{"formula": "Ca3HgO4", "sg": "P-3m1", "case": "temperature: 300", "xc": "Boltzmann equation in PET-MAD, on a structure that the potential relaxed and DFT didn't", "mean lattice thermal conductivity at 300 K by the Boltzmann equation in a learned potential [W/(m K)]": 2.79, "mean lattice thermal conductivity with one isotope of each element at 300 K by the Boltzmann equation in a learned potential [W/(m K)]": 2.89, "mean width of the phonons, as a share of their frequency, at 300 K by the Boltzmann equation in a learned potential [%]": 3.79, "share of the heat-carrying phonons' scattering that is by four-phonon collisions at 300 K by the Boltzmann equation in a learned potential [%]": 9.2, "free path beyond which half of the heat is carried at 300 K by the Boltzmann equation in a learned potential [nm]": 4.3}
{"formula": "RhGa₃Au₄O₈", "sg": "#194", "case": "temperature: 300, grain: 50", "xc": "Boltzmann equation in PET-MAD, on a structure that the potential relaxed and DFT didn't", "mean lattice thermal conductivity at 300 K by the Boltzmann equation in a learned potential [W/(m K)]": 18.67, "lattice thermal conductivity in its best direction at 300 K by the Boltzmann equation in a learned potential [W/(m K)]": 22.83, "lattice thermal conductivity in its worst direction at 300 K by the Boltzmann equation in a learned potential [W/(m K)]": 16.59, "ratio of the best direction's lattice thermal conductivity to the worst's at 300 K by the Boltzmann equation in a learned potential": 1.38, "mean lattice thermal conductivity with one isotope of each element at 300 K by the Boltzmann equation in a learned potential [W/(m K)]": 19.41, "mean width of the phonons, as a share of their frequency, at 300 K by the Boltzmann equation in a learned potential [%]": 1.34}
{"formula": "V₂Cu₂O₇", "sg": "#43", "case": "temperature: 300", "xc": "Boltzmann equation in PET-OMat, on a structure that the potential relaxed and DFT didn't", "mean lattice thermal conductivity at 300 K by the Boltzmann equation in a learned potential [W/(m K)]": 1.89, "lattice thermal conductivity in its best direction at 300 K by the Boltzmann equation in a learned potential [W/(m K)]": 2.49, "lattice thermal conductivity in its worst direction at 300 K by the Boltzmann equation in a learned potential [W/(m K)]": 1.52, "ratio of the best direction's lattice thermal conductivity to the worst's at 300 K by the Boltzmann equation in a learned potential": 1.64, "mean lattice thermal conductivity with one isotope of each element at 300 K by the Boltzmann equation in a learned potential [W/(m K)]": 1.90, "mean width of the phonons, as a share of their frequency, at 300 K by the Boltzmann equation in a learned potential [%]": 4.19}
{"formula": "ZnAg₄P₁₂", "sg": "#4", "case": "temperature: 300", "xc": "Boltzmann equation in PET-MAD, on a structure that the potential relaxed and DFT didn't", "mean lattice thermal conductivity at 300 K by the Boltzmann equation in a learned potential [W/(m K)]": 0.52, "lattice thermal conductivity in its best direction at 300 K by the Boltzmann equation in a learned potential [W/(m K)]": 0.67, "lattice thermal conductivity in its worst direction at 300 K by the Boltzmann equation in a learned potential [W/(m K)]": 0.29, "ratio of the best direction's lattice thermal conductivity to the worst's at 300 K by the Boltzmann equation in a learned potential": 2.32, "mean lattice thermal conductivity with one isotope of each element at 300 K by the Boltzmann equation in a learned potential [W/(m K)]": 0.52, "mean width of the phonons, as a share of their frequency, at 300 K by the Boltzmann equation in a learned potential [%]": 3.50}
{"formula": "CsLaNi3Hf2Te6", "sg": "P31m", "case": "temperature: 300", "xc": "Boltzmann equation in PET-MAD, on a structure that the potential relaxed and DFT didn't", "mean lattice thermal conductivity at 300 K by the Boltzmann equation in a learned potential [W/(m K)]": 0.54, "lattice thermal conductivity in its best direction at 300 K by the Boltzmann equation in a learned potential [W/(m K)]": 0.77, "lattice thermal conductivity in its worst direction at 300 K by the Boltzmann equation in a learned potential [W/(m K)]": 0.08, "ratio of the best direction's lattice thermal conductivity to the worst's at 300 K by the Boltzmann equation in a learned potential": 9.52, "mean lattice thermal conductivity with one isotope of each element at 300 K by the Boltzmann equation in a learned potential [W/(m K)]": 0.54, "mean width of the phonons, as a share of their frequency, at 300 K by the Boltzmann equation in a learned potential [%]": 3.31}
{"formula": "CdHfN2", "sg": "I-42d", "case": "temperature: 300", "xc": "Boltzmann equation in PET-MAD, on a structure that the potential relaxed and DFT didn't", "mean lattice thermal conductivity at 300 K by the Boltzmann equation in a learned potential [W/(m K)]": 23.59, "lattice thermal conductivity in its best direction at 300 K by the Boltzmann equation in a learned potential [W/(m K)]": 25.19, "lattice thermal conductivity in its worst direction at 300 K by the Boltzmann equation in a learned potential [W/(m K)]": 22.79, "ratio of the best direction's lattice thermal conductivity to the worst's at 300 K by the Boltzmann equation in a learned potential": 1.11, "mean lattice thermal conductivity with one isotope of each element at 300 K by the Boltzmann equation in a learned potential [W/(m K)]": 24.45, "mean width of the phonons, as a share of their frequency, at 300 K by the Boltzmann equation in a learned potential [%]": 0.70}
{"formula": "Cu₂Rb₂SiSe₄", "sg": "#72", "case": "temperature: 300", "xc": "Boltzmann equation in PET-MAD, on a structure that the potential relaxed and DFT didn't", "mean lattice thermal conductivity at 300 K by the Boltzmann equation in a learned potential [W/(m K)]": 0.58, "lattice thermal conductivity in its best direction at 300 K by the Boltzmann equation in a learned potential [W/(m K)]": 0.63, "lattice thermal conductivity in its worst direction at 300 K by the Boltzmann equation in a learned potential [W/(m K)]": 0.50, "ratio of the best direction's lattice thermal conductivity to the worst's at 300 K by the Boltzmann equation in a learned potential": 1.25, "mean lattice thermal conductivity with one isotope of each element at 300 K by the Boltzmann equation in a learned potential [W/(m K)]": 0.62, "mean width of the phonons, as a share of their frequency, at 300 K by the Boltzmann equation in a learned potential [%]": 7.16}
{"formula": "TaAg₃Se₄", "sg": "#215", "case": "temperature: 300", "xc": "Boltzmann equation in PET-MAD, on a structure that the potential relaxed and DFT didn't", "mean lattice thermal conductivity at 300 K by the Boltzmann equation in a learned potential [W/(m K)]": 1.29, "lattice thermal conductivity in its best direction at 300 K by the Boltzmann equation in a learned potential [W/(m K)]": 1.29, "lattice thermal conductivity in its worst direction at 300 K by the Boltzmann equation in a learned potential [W/(m K)]": 1.29, "ratio of the best direction's lattice thermal conductivity to the worst's at 300 K by the Boltzmann equation in a learned potential": 1.00, "mean lattice thermal conductivity with one isotope of each element at 300 K by the Boltzmann equation in a learned potential [W/(m K)]": 1.29, "mean width of the phonons, as a share of their frequency, at 300 K by the Boltzmann equation in a learned potential [%]": 5.75}
{"formula": "wurtzite AlN", "case": "temperature: 300", "xc": "Boltzmann equation in PET-MAD, on a structure that the potential relaxed and DFT didn't", "mean lattice thermal conductivity at 300 K by the Boltzmann equation in a learned potential [W/(m K)]": 284.59, "lattice thermal conductivity in its best direction at 300 K by the Boltzmann equation in a learned potential [W/(m K)]": 286.62, "lattice thermal conductivity in its worst direction at 300 K by the Boltzmann equation in a learned potential [W/(m K)]": 280.54, "ratio of the best direction's lattice thermal conductivity to the worst's at 300 K by the Boltzmann equation in a learned potential": 1.02, "mean lattice thermal conductivity with one isotope of each element at 300 K by the Boltzmann equation in a learned potential [W/(m K)]": 284.84, "mean width of the phonons, as a share of their frequency, at 300 K by the Boltzmann equation in a learned potential [%]": 0.21, "lab value": "thermal conductivity 250 W/(m K) (ceramic)"}
{"formula": "Hf₂CeO₆", "sg": "#12", "case": "temperature: 300", "xc": "Boltzmann equation in PET-OMat, on a structure that the potential relaxed and DFT didn't", "mean lattice thermal conductivity at 300 K by the Boltzmann equation in a learned potential [W/(m K)]": 5.21, "lattice thermal conductivity in its best direction at 300 K by the Boltzmann equation in a learned potential [W/(m K)]": 6.58, "lattice thermal conductivity in its worst direction at 300 K by the Boltzmann equation in a learned potential [W/(m K)]": 4.19, "ratio of the best direction's lattice thermal conductivity to the worst's at 300 K by the Boltzmann equation in a learned potential": 1.57, "mean lattice thermal conductivity with one isotope of each element at 300 K by the Boltzmann equation in a learned potential [W/(m K)]": 5.21, "mean width of the phonons, as a share of their frequency, at 300 K by the Boltzmann equation in a learned potential [%]": 2.92}
{"formula": "ordered Sr₀.₅Ca₀.₅CoN", "sg": "#51", "case": "temperature: 300", "xc": "Boltzmann equation in PET-OMat, on a structure that the potential relaxed and DFT didn't", "mean lattice thermal conductivity at 300 K by the Boltzmann equation in a learned potential [W/(m K)]": 18.64, "lattice thermal conductivity in its best direction at 300 K by the Boltzmann equation in a learned potential [W/(m K)]": 45.96, "lattice thermal conductivity in its worst direction at 300 K by the Boltzmann equation in a learned potential [W/(m K)]": 4.16, "ratio of the best direction's lattice thermal conductivity to the worst's at 300 K by the Boltzmann equation in a learned potential": 11.05, "mean lattice thermal conductivity with one isotope of each element at 300 K by the Boltzmann equation in a learned potential [W/(m K)]": 18.90, "mean width of the phonons, as a share of their frequency, at 300 K by the Boltzmann equation in a learned potential [%]": 1.29}
{"formula": "Al₄AgCs₃O₈", "sg": "#2", "case": "temperature: 300", "xc": "Boltzmann equation in PET-MAD, on a structure that the potential relaxed and DFT didn't", "mean lattice thermal conductivity at 300 K by the Boltzmann equation in a learned potential [W/(m K)]": 1.03, "lattice thermal conductivity in its best direction at 300 K by the Boltzmann equation in a learned potential [W/(m K)]": 1.54, "lattice thermal conductivity in its worst direction at 300 K by the Boltzmann equation in a learned potential [W/(m K)]": 0.22, "ratio of the best direction's lattice thermal conductivity to the worst's at 300 K by the Boltzmann equation in a learned potential": 6.95, "mean lattice thermal conductivity with one isotope of each element at 300 K by the Boltzmann equation in a learned potential [W/(m K)]": 1.03, "mean width of the phonons, as a share of their frequency, at 300 K by the Boltzmann equation in a learned potential [%]": 3.63}